Lu3GaSe2 in Immm was studied in r2SCAN, where its ε_2 at 3 eV excluding the intraband (Drude) term equals 8.4 and its ε_2 at 5 eV excluding the intraband (Drude) term equals 7.3.
Within r²SCAN+rVV10, Cs2AuI4 in P4/mmm is found to have a magnitude of m_s(Au) with SOC of 0.23 Bohr magnetons.
Within r2SCAN, Ba2AgBiO6 in Fm-3m is found to have an Ag 4d contribution to N(E_F) in states per eV per Ag atom of 0.78, a Ba 5d contribution to N(E_F) in states per eV per Ba atom of 0.004, a Bi 6s contribution to N(E_F) in states per eV per Bi atom of 0.014, a Bi 6p contribution to N(E_F) in states per eV per Bi atom of 0.084 and an O 2p contribution to N(E_F) in states per eV per O atom of 0.25.
Within r²SCAN+rVV10, Y5Ni2Te2 in Cmcm is found to have a number of 4d electrons per yttrium atom in filled states of 2.1, an Y 4d-band center vs. E_F (occupied states) of -2.09 eV, a number of 3d electrons per nickel atom in filled states of 8.8, a Ni 3d-band center vs. E_F (occupied states) of -2.13 eV, a number of 5s electrons per tellurium atom in filled states of 1.7 and a Te 5s-band center vs. E_F (occupied states) of -12.41 eV.
Within r²SCAN+rVV10, C10H12N2O3S in P-1 is found to have a number of 2p electrons per nitrogen atom in filled states of 3.7, a centroid of the occupied N 2p PDOS (E_VBM = 0) of -5.56 eV, a number of 3p electrons per sulfur atom in filled states of 1.4 and a centroid of the occupied S 3p PDOS (E_VBM = 0) of -7.80 eV.
Ba3Al2N4 in Pnna was studied in r2SCAN, where its average volume of barium atoms by Bader partitioning equals 24.5 Å³, its average volume of aluminum atoms by Bader partitioning equals 4.1 Å³ and its average volume of nitrogen atoms by Bader partitioning equals 19.4 Å³.
Within r2SCAN, MoRh2Al8 in Immm (remark: metallic, and in good metals electrons carry most of the heat) is found to have a B/G ratio of 1.59, a longitudinal sound velocity of 7.23 km/s, a shear wave velocity of 4.23 km/s, an average elastic wave velocity v_m of 4.69 km/s, a θ_D of 566 K and a minimum lattice thermal conductivity κ_min of 1.4 W/(m K).
C16H11Cl7CoN3 in P-1 was studied in r²SCAN+rVV10, where its electric field gradient V_zz at Co equals 5.17 ×10²¹ V/m², its (V_xx − V_yy)/V_zz at the Co site equals 0.14, its Co quadrupolar coupling constant C_Q (absolute value) equals 52.5 MHz and its highest ν_NQR(Co) equals 11.2 MHz.
Within r²SCAN+rVV10, CsRbAuP in P2_1/m is found to have an electron effective mass m* of 0.38 mₑ.
Sr2CaPt2 in P4/mbm was studied in r2SCAN, where its plasma energy equals 1.52 eV, its rms electron group velocity at E_F equals 3.62 ×10⁵ m/s, its λ × ρ_0 equals 79.7 ×10⁻¹⁶ Ω m², its smallest principal plasma frequency equals 1.35 eV, its ω_p,max equals 1.60 eV and its ρλ along the most favorable axis equals 77.7 ×10⁻¹⁶ Ω m².
C20H14MnO10 in P-1 was studied in r²SCAN+rVV10, where its Weiss temperature θ_W equals -1.2 K.
Within r2SCAN, Au6AlGe2 in C2/m is found to have a Re(ε) at 633 nm of -14 and an ε″(633 nm) of 23.